Simulation summary

formula  symmetry  case  method  remark  result
Mn2B  I4/mcm  +3% uniaxial strain along [100], other dimensions held  WC  -  density of states within about 0.2 eV of the Fermi level 0.834 states/eV per atom
MnCsBr<sub>3</sub>  Pm-3m  on the lattice of CsMnCl3  DFT-HSE06  -  magnetic moment 0.00 μB per atom
SnGe<sub>5</sub>Pb<sub>2</sub>  Pmm2  -0.75% uniaxial strain along [001]  DFT-r2SCAN  -  longest distance from Pb to its first shell of neighbours 2.858 Å; mean transverse strain 0.245 %
C<sub>4</sub>Cl<sub>3</sub>CoO<sub>4</sub>Si  R3  -  r2SCAN+rVV10+SOC  -  theoretical smallest direct gap 4.118 eV
W<sub>4</sub>ZrSe<sub>10</sub>  P-3m1  -  rev-vdW-DF2  -  volume 21.1 Å³ per atom
Na2TiF6  P-31m  on the lattice of Ag2TiF6  DFT-PBEsol  -  mean distance to the nearest neighbour 2.009 Å; mean distance from the Na site to its 6 nearest neighbours 2.409 Å
Se<sub>2</sub>S  P1  -  HSE06+D3  -  electron effective mass 0.50 electron masses
Pb<sub>2</sub>STe  Pmc2<sub>1</sub>  -  DFT-PBEsol  -  lattice constant a 4.301 Å; lattice constant b 7.458 Å; lattice constant c 7.875 Å; density 7.547 g/cm³; mean distance to the nearest neighbour 2.861 Å
NiAs-type VS  P6<sub>3</sub>/mmc  at 7.5 GPa  vdW-DF3-opt1  -  density of states within about 0.2 eV of the Fermi level 0.693 states/eV per atom; mean Fermi velocity 3.862 10⁵ m/s
NbBiCa<sub>2</sub>O<sub>6</sub>  C2/m  -  DD-r2SCANH  -  theoretical band gap 3.32 eV
VMo<sub>2</sub>HfO<sub>8</sub>  C222  -  DFT-PBEsol  not the ground state; doubtful: the cell isn't fully relaxed  magnetic moment 0.19 μB per atom
CoRuMoNb  F-43m  +2.4% uniaxial strain along [111], other dimensions held  SevenNet-0 (machine-learned potential)  -  energy relative to the unstrained cell 8.071 meV/atom; uniaxial stress, positive in tension 7.151 GPa
Al<sub>5</sub>InAs<sub>3</sub>Sb<sub>3</sub>  P3m1  -  DFT-HSE06  -  electron effective mass 0.12 electron masses
NpB<sub>2</sub>  P6/mmm  -  DFT-PBEsol  -  elastic constant C33 513.3 GPa; elastic constant C44 268.9 GPa; largest spin moment on one atom 1.479 μB; Poisson's ratio (Hill average) 0.107; longitudinal speed of sound in a polycrystal 5.941 km/s; transverse speed of sound in a polycrystal 3.942 km/s
TaOF<sub>2</sub>  P4/mmm  -  DFT-r2SCAN  -  elastic Debye temperature 368.8 K
Li2HPS4  P1  -1% uniaxial strain along [100]  DFT-r2SCAN  -  theoretical band gap 2.87 eV
Zr2GePTe2  P-4m2  -  MS-PBEl  -  reflectance at 589 nm 44.09 %; refractive index at 589 nm 4.068; extinction coefficient at 589 nm 1.848; refractive index at 193 nm 1.517; extinction coefficient at 193 nm 2.311
CoCr<sub>8</sub>  I4/mmm  +2.4% uniaxial strain along [100], other dimensions held  DFT-r2SCAN  doubtful  magnetic moment 0.38 μB per atom
Mg<sub>4</sub>Pd<sub>2</sub>Y<sub>3</sub>  C2/m  -  DFT-r2SCAN  -  mean distance from the Mg site to its 3 nearest neighbours 2.992 Å
NiIr<sub>3</sub>Si<sub>2</sub>  I-42d  -  MACE-MPA-0 (machine-learned potential)  -  shear modulus (Hill average) 80.62 GPa; Young's modulus (Hill average) 214.4 GPa; highest zone-centre vibration of the computed cell 378.1 cm⁻¹; energy relative to the P-4m2 order -0.259 meV/atom; Poisson's ratio (Hill average) 0.330; longitudinal speed of sound in a polycrystal 4.898 km/s
Ta<sub>5</sub>V<sub>3</sub>  P4/mmm  -  OFR2  -  density of states within about 0.2 eV of the Fermi level 1.635 states/eV per atom
LiAlSe2  Cm  -  DFT-r2SCAN  -  median energy of the optical transitions 6.545 eV; energy relative to the I-42d order 135.9 meV/atom
Pt<sub>3</sub>Ta  Pm-3m  -  optB88-vdW  -  density of states within about 0.2 eV of the Fermi level 1.326 states/eV per atom; mean Fermi velocity 2.481 10⁵ m/s
pyrite-type SiN<sub>2</sub>  -  -1.2% uniaxial strain along [001]  DFT-PBEsol  doubtful  hole mass (harmonic mean over directions) 0.702 m_e
SnTa<sub>3</sub>Ge<sub>5</sub>  C2  -  DFT-HSE06  -  formation energy -0.19 eV per atom
InPd<sub>4</sub>Ni  Cmmm  -  DFT-HSE06  -  magnetic moment 0.17 μB per atom
half-Heusler BiNiY  -  +2% biaxial strain in the (001) plane  WC  -  energy relative to the unstrained cell 10.54 meV/atom; mean in-plane stress, positive in tension 3.789 GPa
AlLaSe<sub>3</sub>  R-3c  -  MACE-MPA-0+D3(BJ) (machine-learned potential)  without LO-TO splitting  highest zone-center phonon 283 cm⁻¹
Sn<sub>4</sub>CdCuO<sub>6</sub>  Pm  -  DFT-HSE06  doubtful: a missing or small moment may come from starting with too little spin, or none  theoretical band gap 0.00 eV
La2Au6Al  P-3m1  +1.6% uniaxial strain along [0001]  DFT-PBEsol  -  volume 21.0 Å³ per atom
Ni<sub>5</sub>CuSb<sub>2</sub>  I4/mmm  -  DFT-r2SCAN  -  formation energy -0.06 eV per atom
CaSrNaKCl<sub>6</sub>  R3  on the lattice of KNaSrCaBr6  rMS-RPBEl  -  theoretical band gap 5.90 eV